Calculated properties

compound, space group, case, theory, remark, effective mass of electrons [m0], expt.
Mg₂MnAs₂O₈, No. 2, -, AM05, doubtful, 0.46, -
zinc-blende SiC, -, ε_biax = -1% in the (111) plane, GFN1-xTB (tight binding), -, 0.42, "unstrained SiC (3C, F-43m): electron mass = 0.32 m_e (conductivity)"
Y₂SeO₅, No. 39, -, rVV10, -, 1.85, -
ordered Ga₀.₅Al₀.₅Sb, No. 156, -, r²SCAN+SOC, -, 0.10, -
1T-HfS₂, -, "+2% [0001] uniaxial strain, lateral dimensions fixed", r2SCAN, -, 0.60, -
SrCaTiO4, Cmcm, -, mBJ, doubtful, 0.81, -
C₂₀H₁₆Br₂, No. 2, -, r²SCAN+rVV10, doubtful: the cell isn't fully relaxed, 1.55, -
Y₂ZnSnO₆, No. 12, -, r2SCAN, -, 0.44, -
ordered MgTe₀.₂Se₀.₈, No. 71, -, PBEsol, doubtful, 0.28, -
ZrTi3O8, Pm, -1.2% uniaxial strain along [010], PBEsol, -, 3.71, -
AlB₄N₅, No. 119, -, LAK, -, 0.51, -
cubic double perovskite Sr₂AlNbO₆, -, "+3.6% [111] uniaxial strain, lateral dimensions fixed", r2SCAN, -, 0.99, -
BaSrZr₂O₆, No. 44, "+2% [100] uniaxial strain, lateral dimensions fixed", PBEsol, -, 0.66, -
BeTe, F-43m, +1.6% biaxial strain in the (111) plane, HSE06, -, 0.35, -
WTeO6, Cmmm, +0.8% biaxial strain in the (100) plane, r2SCAN, -, 0.37, -
BaSrRhH5, Imm2, -1.2% uniaxial strain along [100], EV93, doubtful, 0.77, -
Bi₂S₂Se, No. 160, -, v2-sregTM, -, 0.20, -
CsNbI₅Cl, No. 1, -, PBEsol, doubtful, 1.01, -
POF, No. 4, "+3.6% [001] uniaxial strain, lateral dimensions fixed", GLLB-SC, -, 1.84, -
Sc2SnTeSe4, P1, -, PBEsol, doubtful, 0.75, -
CuC₂N₃, No. 62, -, PBEsol, doubtful, 0.70, -
CdZrSi2O7, C2, -4.5% uniaxial strain along [100], BEEF-vdW, -, 0.60, -
AgBGeS₄, No. 82, -, r2SCAN, -, 0.44, -
Au₃NO₃Se, No. 161, -, PBEsol, doubtful, 0.78, -